First-principles data

NaCd2ScF8 (Cmmm, No. 65) / DFT (r2SCAN) / electron mass parallel to the c-axis 0.56 mₑ / conduction-band effective mass along b 0.62 mₑ / electron effective mass along a 0.64 mₑ
BiMgVO5 (P21/c) / DFT (r2SCAN) / conduction-band effective mass along b 2.5 mₑ / electron effective mass along a direction 6° from [001] 7.1 mₑ / electron mass in a direction 6° away from the perpendicular to the b–c plane 14 mₑ
CaCrF4 (I4/mcm) / r²SCAN+U / in-plane electron effective mass m*ab 7.6 mₑ / electron mass parallel to the c-axis 2.4 mₑ
PrPtF7 (P21/c, No. 14) / DFT (r2SCAN) / electron effective mass along a direction 7° from [001] 6.0 mₑ / electron mass in a direction 7° away from the perpendicular to the b–c plane 24 mₑ / conduction-band effective mass along b 29 mₑ